Crystal; System; Method; Result
H/Si(110) at a coverage of one H on every top-layer Si atom; etch step (*Si)(*SiH)2SiH + HF(g) + H2O(g) → (*Si)(*SiH)2SiF + H2(g) + H2O(g) (HF replacing H, with H2O as the proton's relay), simulation cell of 1.25 nm²; r2SCAN+rVV10; "Δμz per cell (TS − initial surface, z pointing out of the surface) 0.24 e Å; Hirshfeld charge of the reacting Si in the TS 0.13 e; Hirshfeld charge of the reacting F in the TS -0.21 e; Hirshfeld charge of the reacting O in the TS -0.11 e; change in perpendicular dipole moment per cell from the starting surface to the end of the step (positive towards the vacuum, any evolved gas removed) -0.10 e Å"
α-quartz SiO2(10-10) with 7.6 vicinal silanols per nm²; etch step (*O)3Si(OH) + HF(g) → (*O)3SiF + H2O(g) (HF replacing OH), simulation cell of 1.31 nm²; r2SCAN+rVV10; change in perpendicular dipole moment per cell from the starting surface to the end of the step (positive towards the vacuum, any evolved gas removed) 0.00 e Å
otherwise clean Si(001)-2×1, with its top layer of Ge; "reaction CH(CH3)2* → H* + C3H6(g) (β-hydride elimination; the group's β H atom goes to a surface Ge atom that is two bonds from its site) at the two atoms of one dimer (Ge-CH(CH3)2 and Ge-H), in-plane supercell area of 2.36 nm²"; r2SCAN+rVV10; "change in the supercell dipole moment along the outward surface normal from the pre-reaction surface to the TS 0.22 e Å; Hirshfeld partial charge of the reacting H at the TS -0.05 e"